{"compound": "2H-AlN", "system": "strontium at the aluminum position, net spin 1 μB at charge 0 and 0 μB at charge -1", "method": "hybrid DFT (HSE06)", "total mass-weighted distortion ΔQ (0/-1) [amu^½ Å]": 2.19, "max. atomic displacement, 0/-1 [Å]": 0.17}
{"compound": "c-Si", "system": "interstitial chromium complexed with a substitutional zinc dopant, net spin 4 μB at charge 0 and 5 μB at charge -1", "method": "hybrid DFT (HSE06)", "total mass-weighted distortion ΔQ (0/-1) [amu^½ Å]": 1.36, "max. atomic displacement, 0/-1 [Å]": 0.09}
{"compound": "4H-SiC", "space_group": "P63mc, no. 186", "system": "carbon self-interstitial complexed with sulfur at the carbon position, on the hexagonal site of C, net spin 0 μB at charge +2 and 1 μB at charge +1", "method": "DFT (r2SCAN)", "remark": "it has rearranged away from the named sites; the pair isn't bound at some charges", "total mass-weighted distortion ΔQ (+2/+1) [amu^½ Å]": 3.48, "max. atomic displacement, +2/+1 [Å]": 0.42}
{"compound": "quartz (SiO2)", "space_group": "P3221, no. 154", "system": "interstitial fluorine complexed with nitrogen at the oxygen position, net spin 0 μB at charge 0 and 1 μB at charge -1", "method": "DFT (r2SCAN)", "total mass-weighted distortion ΔQ (0/-1) [amu^½ Å]": 13.11, "max. atomic displacement, 0/-1 [Å]": 2.65}
{"compound": "InGaZnO4", "space_group": "P2/m", "system": "Hf on In's site next to a vacancy of Ga, with its cations ordered, on the In site with 6 O neighbours at a mean 2.19 Å, net spin 1 μB at charge -1 and 0 μB at charge -2", "method": "hybrid DFT (HSE06)", "total mass-weighted distortion ΔQ (-1/-2) [amu^½ Å]": 3.77, "max. atomic displacement, -1/-2 [Å]": 0.20}
{"compound": "interstitial H near the interface of Al2O3 on cation-terminated In0.5Ga0.5As(001)", "system": "5.1 Å into the amorphous Al2O3 from interface 1, the upper cation-terminated (001) face of In0.5Ga0.5As against Al2O3, bonded to 1 O at charge +1, bonded to 2 Al at charge -1", "method": "hybrid DFT (HSE06)", "remark": "one site in one model; one charge is only metastable; includes a wider rearrangement of the stack; this method missed its lab check; includes rebonding", "mass-weighted distortion ΔQ (+1/-1) [amu^½ Å]": 15.6}
{"compound": "interstitial O near the interface of amorphous SiO2 on amorphous InGaZnO4", "system": "3.7 Å into the amorphous InGaZnO4 from interface 1, bonded to 1 O at charge +2, bonded to 2 Ga + 1 In at charge -2", "method": "hybrid DFT (HSE06)", "remark": "one site in one model; the glass itself may hold the carrier; includes a wider rearrangement of the stack; the defect moves or rebonds away from this site; not converged with the cell's size; its depth differs with its charge; this method missed its lab check; includes rebonding", "mass-weighted distortion ΔQ (0/-2) [amu^½ Å]": 12.8}
{"compound": "an As vacancy near the interface of pseudomorphic Al0.25Ga0.75As on GaAs(001)", "system": "9.2 Å into the GaAs from interface 1, at a site bonded to 4 Ga", "method": "hybrid DFT (HSE06)", "remark": "one site in one model; this method missed its lab check; includes rebonding", "mass-weighted distortion ΔQ (+1/-1) [amu^½ Å]": 14.1}
{"compound": "monoclinic HfO2", "space_group": "P21/c, no. 14", "system": "interstitial tungsten, net spin 0 μB at charge +6 and 1 μB at charge +5", "method": "hybrid DFT (HSE06)", "remark": "an unsure charge correction", "total mass-weighted distortion ΔQ (+6/+5) [amu^½ Å]": 2.28, "max. atomic displacement, +6/+5 [Å]": 0.11}
{"compound": "hexagonal GaN", "system": "nitrogen self-interstitial complexed with arsenic at the nitrogen position, net spin 0 μB at charge +1 and 1 μB at charge 0, in a metastable form at charge +1", "method": "DFT (r2SCAN)", "remark": "the pair isn't bound at some charges", "total mass-weighted distortion ΔQ (+1/0) [amu^½ Å]": 1.16, "max. atomic displacement, +1/0 [Å]": 0.06}
{"compound": "hafnon (HfSiO4)", "system": "cobalt at the hafnium position, net spin 3 μB at charge -2 and 2 μB at charge -3", "method": "DFT (r2SCAN)", "total mass-weighted distortion ΔQ (-2/-3) [amu^½ Å]": 2.79, "max. atomic displacement, -2/-3 [Å]": 0.30}
{"compound": "α-Ge", "system": "substitutional antimony dopant complexed with a substitutional phosphorus dopant, net spin 0 μB at charge +2 and 1 μB at charge +1", "method": "hybrid DFT (HSE06)", "remark": "one charge is never the lowest (negative U); the pair isn't bound at some charges", "total mass-weighted distortion ΔQ (+2/+1) [amu^½ Å]": 2.58, "max. atomic displacement, +2/+1 [Å]": 0.21}
{"compound": "hexagonal La2O3", "space_group": "P-3m1, no. 164", "system": "nitrogen at the oxygen position, net spin 1 μB at charge +2 and 0 μB at charge +1", "method": "DFT (r2SCAN)", "remark": "one charge is never the lowest (negative U)", "total mass-weighted distortion ΔQ (+2/+1) [amu^½ Å]": 3.53, "max. atomic displacement, +2/+1 [Å]": 0.31}
{"compound": "β-Si3N4", "system": "carbon at the silicon position complexed with boron at the silicon position, net spin 2 μB at charge +1 and 1 μB at charge 0, in a metastable form at charge 0", "method": "DD-r²SCAN", "total mass-weighted distortion ΔQ (+1/0) [amu^½ Å]": 1.42, "max. atomic displacement, +1/0 [Å]": 0.20}
{"compound": "HfZrO4", "space_group": "Pc, no. 7", "system": "interstitial hydrogen complexed with tantalum at the hafnium position, net spin 0 μB at charge 0 and 1 μB at charge -1, in a metastable form at charge -1", "method": "DFT (r2SCAN)", "total mass-weighted distortion ΔQ (0/-1) [amu^½ Å]": 1.47, "max. atomic displacement, 0/-1 [Å]": 0.10}
{"compound": "monoclinic ZrO2", "system": "manganese at the zirconium position, net spin 4 μB at charge +1 and 3 μB at charge 0", "method": "DFT (r2SCAN)", "remark": "the spin is unsure", "total mass-weighted distortion ΔQ (+1/0) [amu^½ Å]": 1.90, "max. atomic displacement, +1/0 [Å]": 0.12}
{"compound": "vacant oxygen site near the boundary between the Al2O3 overlayer and indium-terminated InP(001)", "system": "3.5 Å into the amorphous Al2O3 from interface 1, the upper cation-terminated (001) face of InP against Al2O3, at a site bonded to 3 Al", "method": "hybrid DFT (HSE06)", "remark": "one site in one model; one charge is only metastable; includes a wider rearrangement of the stack; a lower structure may be missing; this method missed its lab check; includes rebonding", "mass-weighted distortion ΔQ (+2/0) [amu^½ Å]": 18.1}
{"compound": "alpha-Al2O3", "system": "aluminum self-interstitial, net spin 1 μB at charge 0 and 0 μB at charge -1, in a metastable form at charge 0", "method": "DD-r²SCAN", "total mass-weighted distortion ΔQ (0/-1) [amu^½ Å]": 1.85, "max. atomic displacement, 0/-1 [Å]": 0.21}
{"compound": "interstitial O near the interface of amorphous Al2O3 on amorphous InGaZnO4", "system": "5.0 Å into the amorphous Al2O3 from interface 2, bonded to 1 O at charge +2, bonded to 3 Al at charge -2", "method": "hybrid DFT (HSE06)", "remark": "one site in one model; a metastable level; not converged with the cell's size; its depth differs with its charge; this method missed its lab check; includes rebonding", "mass-weighted distortion ΔQ (0/-1) [amu^½ Å]": 16.7}
{"compound": "C", "space_group": "Fd-3m", "system": "Mn on C's site, net spin 1 μB at charge 0 and 0 μB at charge -1", "method": "hybrid DFT (HSE06)", "total mass-weighted distortion ΔQ (0/-1) [amu^½ Å]": 0.17, "max. atomic displacement, 0/-1 [Å]": 0.01}
{"compound": "h-BN", "space_group": "P63/mmc, no. 194", "system": "carbon at the nitrogen position, net spin 1 μB at charge 0 and 0 μB at charge -1", "method": "DFT (r2SCAN)", "total mass-weighted distortion ΔQ (0/-1) [amu^½ Å]": 0.40, "max. atomic displacement, 0/-1 [Å]": 0.05}
{"compound": "rutile TiO2", "space_group": "P42/mnm", "system": "Ru on Ti's site, net spin 2 μB at charge 0 and 1 μB at charge -1", "method": "HISS", "remark": "depends on the cell's size", "total mass-weighted distortion ΔQ (0/-1) [amu^½ Å]": 1.07, "max. atomic displacement, 0/-1 [Å]": 0.06}
{"compound": "rutile SnO2", "space_group": "P42/mnm", "system": "Al on Sn's site, net spin 1 μB at charge 0 and 0 μB at charge -1", "method": "DFT (r2SCAN)", "total mass-weighted distortion ΔQ (0/-1) [amu^½ Å]": 0.76, "max. atomic displacement, 0/-1 [Å]": 0.02}
{"compound": "zincite (ZnO)", "system": "arsenic at the oxygen position, net spin 0 μB at charge +5 and 1 μB at charge +4, in a metastable form at charge +5", "method": "DD-r²SCAN", "remark": "it has rearranged away from the named sites; one charge is never the lowest (negative U); the same atoms are lower as another defect; an unsure charge correction", "total mass-weighted distortion ΔQ (+5/+4) [amu^½ Å]": 12.23, "max. atomic displacement, +5/+4 [Å]": 1.15}
{"compound": "beta-Ga2O3", "space_group": "C2/m", "system": "C on O's site next to a vacancy of O, on the O site with 3 Ga neighbours at a mean 1.91 Å and the O site with 4 Ga neighbours at a mean 2.01 Å, net spin 0 μB at charge +2 and 1 μB at charge +1, in a metastable form at charge +2", "method": "DD-r²SCAN", "remark": "one charge is never the lowest (negative U)", "total mass-weighted distortion ΔQ (+2/+1) [amu^½ Å]": 1.90, "max. atomic displacement, +2/+1 [Å]": 0.11}
{"compound": "zinc-blende CdTe", "system": "molybdenum at the cadmium position, net spin 3 μB at charge +1 and 4 μB at charge 0", "method": "hybrid DFT (HSE06)", "total mass-weighted distortion ΔQ (+1/0) [amu^½ Å]": 6.08, "max. atomic displacement, +1/0 [Å]": 0.23}
{"compound": "zinc-blende GaSb", "space_group": "F-43m, no. 216", "system": "nickel at the gallium position, net spin 2 μB at charge -1 and 1 μB at charge -2", "method": "hybrid DFT (HSE06)", "total mass-weighted distortion ΔQ (-1/-2) [amu^½ Å]": 2.96, "max. atomic displacement, -1/-2 [Å]": 0.13}
{"compound": "N substituting for O near the SiO2/GaN interfaces on both polar faces", "system": "0.7 Å into the amorphous SiO2 from interface 1, the Ga face, (0001), of GaN against SiO2, at a site bonded to 2 Ga + 1 Si", "method": "hybrid DFT (HSE06)", "remark": "one site in one model; this method missed its lab check; includes rebonding", "mass-weighted distortion ΔQ (+1/0) [amu^½ Å]": 5.2}
{"compound": "sinoite (Si2N2O)", "system": "oxygen on the nitrogen site, net spin 0 μB at charge +1 and 1 μB at charge 0", "method": "hybrid DFT (HSE06)", "remark": "one charge is never the lowest (negative U)", "total mass-weighted distortion ΔQ (+1/0) [amu^½ Å]": 5.35, "max. atomic displacement, +1/0 [Å]": 0.92}
{"compound": "bixbyite Y2O3", "system": "interstitial hydrogen, net spin 0 μB at charge +1 and 1 μB at charge 0", "method": "DD-r²SCAN", "remark": "one charge is never the lowest (negative U)", "total mass-weighted distortion ΔQ (+1/0) [amu^½ Å]": 2.90, "max. atomic displacement, +1/0 [Å]": 0.15}
{"compound": "an O vacancy near the interface of nitrided SiO2 on Si0.75Ge0.25(110) strained to Si", "system": "3.4 Å into the amorphous SiO2 from interface 1, at a site bonded to 2 Si", "method": "hybrid DFT (HSE06)", "remark": "one site in one model; one charge is only metastable; this method missed its lab check; includes rebonding", "mass-weighted distortion ΔQ (+1/0) [amu^½ Å]": 12.0}
{"compound": "an O vacancy near the interface of amorphous La2O3 on amorphous SiO2", "system": "4.6 Å into the amorphous SiO2 from interface 2, at a site bonded to 2 Si", "method": "hybrid DFT (HSE06)", "remark": "one site in one model; one charge is only metastable; the defect moves or rebonds away from this site; includes a wider rearrangement of the stack; not converged with the cell's size; an unsure charge correction; this method missed its lab check; includes rebonding", "mass-weighted distortion ΔQ (+2/+1) [amu^½ Å]": 37.3}